Task: estimate the DFT (r2SCAN) result for Y2Pt4In3Si (P-4m2).
Answer: shortest Pt–In bond length 2.60 Å, shortest Pt–Si bond length 2.60 Å and shortest Y–Pt bond length 3.18 Å

Q: What does DFT (r2SCAN) give for CuAg8 (No. 139)?
A: The Cu 3d projected DOS at the Fermi level (states/eV per Cu atom) is 0.072 and the Ag 4d projected DOS at the Fermi level (states/eV per Ag atom) is 0.038.

Q: What does DFT (r2SCAN) give for WFe2Be (No. 225)?
A: The computed Eg^SOC is 0.00 eV.

Q: What does DFT (r2SCAN) give for MgTi3Ir4 (No. 166)?
A: The Re(ε) at 633 nm is 8.1 and the imaginary dielectric function ε2(633 nm) is 21.

Q: What does r²SCAN+U give for Mg2FeNbO6 (R3)?
A: The elastic constant C15 is 1.5 GPa.

Q: What does DFT (r2SCAN) give for Ca6NbO8 (No. 225)?
A: The avg. Bader charge (Ca) is 1.54 e, the avg. Bader charge (Nb) is 2.40 e and the avg. Bader charge (O) is -1.46 e.

Q: What does DFT (r2SCAN) give for the 193Ir Mössbauer spectrum of Sc3NiIr2 (No. 123)?
A: The isomer shift (IS) at the Ir site relative to Ir metal is 1.30 mm/s.

Task: estimate the DFT (r2SCAN) result for Na2MnCrSe4 (P2/m).
Answer: net magnetization 0.88 μB per atom

Q: What does DFT (r2SCAN) give for ZrPdZn4 (No. 191)?
A: The avg. Bader charge (Zr) is 1.51 e, the avg. Bader charge (Pd) is -0.78 e and the avg. Bader charge (Zn) is -0.18 e.

Task: estimate the DFT (r2SCAN) result for In4Sn2Bi (No. 166).
Answer: imaginary part of the dielectric constant due to interband transitions at 0.5 eV 204, imaginary part of the dielectric constant due to interband transitions at 0.75 eV 111, imaginary part of the dielectric constant due to interband transitions at 1 eV 66, imaginary part of the dielectric constant due to interband transitions at 1.25 eV 50, imaginary part of the dielectric constant due to interband transitions at 1.5 eV 37 and imaginary part of the dielectric constant due to interband transitions at 2 eV 20

Q: What does DFT (r2SCAN) give for Nd2AuP2O (C2/m)?
A: The Nd 5d projected DOS at the Fermi level (states/eV per Nd atom) is 0.093, the Au 5d projected DOS at the Fermi level (states/eV per Au atom) is 0.026, the P 3p projected DOS at the Fermi level (states/eV per P atom) is 0.056 and the O 2p projected DOS at the Fermi level (states/eV per O atom) is 0.007.

Q: What does hybrid DFT (HSE06) give for Hg3MnBr8 (No. 166)?
A: The computed bandgap energy is 2.58 eV.

Q: What does r²SCAN+rVV10 give for CsAcTiS4 (No. 11)?
A: The density of states effective mass for electrons is 4.2 m0, the NC (300 K) is 2.2e+20 cm⁻³, the CB1–CB2 separation is 0.12 eV, the effective mass of holes is 1.5 m0, the valence-band density-of-states effective mass is 3.2 m0 and the effective density of states for holes at T = 300 K is 1.5e+20 cm⁻³.

Task: estimate the r²SCAN+rVV10 result for LuHI (No. 166).
Answer: formation enthalpy -1.08 eV per atom

Task: estimate the DFT (r2SCAN) result for Cr3Ir5 (No. 139).
Answer: ρ × λ (worst axis) 23.7 ×10⁻¹⁶ Ω m²

Q: What does r²SCAN+rVV10 give for C2H13NO12Se2U (No. 2)?
A: The shear modulus is 12.5 GPa, the Young's modulus is 32.3 GPa, the negative ratio of transverse to axial strain is 0.30, the ρ is 3.37 g cm⁻³, the incompressibility K is 24.6 GPa and the elastic anisotropy index Aᵁ is 1.8.

Task: estimate the DFT (r2SCAN) result for Ga3AsTe2Se (No. 8).
Answer: r2SCAN band gap without spin-orbit coupling 0.96 eV

Q: What does DFT (r2SCAN) give for Ti2FeNi9 (No. 123)?
A: The hyperbolic window width is 0.00 eV and the average imaginary part of the interband relative permittivity (800–2500 nm) is 46.

Task: estimate the DFT (r2SCAN) result for ordered Sr0.5Ca0.5AuP (No. 164).
Answer: density of states at the Fermi energy including spin-orbit interaction 0.05 per eV per atom

Task: estimate the DFT (r2SCAN) result for Sc6HfZr2 (No. 12).
Answer: plasma frequency ωp 2.75 eV, Fermi velocity vF (rms) 2.45 ×10⁵ m/s, ρλ 17.4 ×10⁻¹⁶ Ω m², minimum plasma frequency 2.23 eV, largest principal value of ωp 3.12 eV and product of resistivity and electron mean free path along the most favourable axis 13.7 ×10⁻¹⁶ Ω m²

Q: What does DFT (r2SCAN) give for Ag8Se (No. 139)?
A: The abs. cross section per particle volume (small sphere in water, 400–700 nm) is 24 μm²/μm³ and the abs. cross section per particle volume (small sphere in water, 700–1350 nm) is 5.0 μm²/μm³.

Task: estimate the DFT (r2SCAN) result for Ag2PtF6 (P42/mnm).
Answer: ρ 6.19 g cm⁻³

Task: estimate the DFT (r2SCAN) result for Ce3Al4Si6 (P-3m1).
Answer: formation enthalpy -0.49 eV per atom

Task: estimate the DFT (r2SCAN) result for LiCdNp2O8 (No. 12).
Answer: Np local moment 0.46 μ_B

Task: estimate the r²SCAN+rVV10 result for Ba3IrZn (No. 11).
Answer: computed Eg^SOC 0.00 eV

Task: estimate the DFT (r2SCAN) result for ScIr4Al3 (No. 123).
Answer: average imaginary part of the interband relative permittivity (800–2500 nm) 31

Q: What does DFT (r2SCAN) give for AgZn5Al (No. 15)?
A: The Re(ε) at 633 nm is -21 and the imaginary dielectric function ε2(633 nm) is 42.

Task: estimate the DFT (r2SCAN) result for Sr2Ca2Ag15 (No. 166).
Answer: avg. Bader charge (Sr) 1.40 e, avg. Bader charge (Ca) 1.31 e and avg. Bader charge (Ag) -0.36 e

Q: What does DFT (r2SCAN) give for RbPb2P5O15 (No. 7)?
A: The mean Rb Bader volume is 25.4 Å3, the mean Pb Bader volume is 22.5 Å3, the mean P Bader volume is 2.9 Å3 and the mean O Bader volume is 16.2 Å3.

Q: What does r²SCAN shifted to the HSE06 gap give for BiOF (R-3m)?
A: The index of refraction at 589 nm for light polarized perpendicular to the c-axis is 2.17 and the refractive index n in the crystallographic c direction at λ = 589 nm is 2.12.
Experimentally, BiOF (zavaritskite, P4/nmm) has a refractive index of 2.213 (at 589 nm, in the basal plane) and a refractive index of 2.213 (at 589 nm).

Q: What does DFT (r2SCAN) give for beta-Au2CuAl?
A: The density of states at the Fermi energy including spin-orbit interaction is 0.25 per eV per atom.

Task: estimate the r²SCAN+U+rVV10 result for K2Ni(CO3)2·4H2O (No. 14).
Answer: avg. Bader charge (K) 0.88 e, avg. Bader charge (Ni) 1.40 e, avg. Bader charge (H) 0.64 e, avg. Bader charge (C) 2.35 e and avg. Bader charge (O) -1.30 e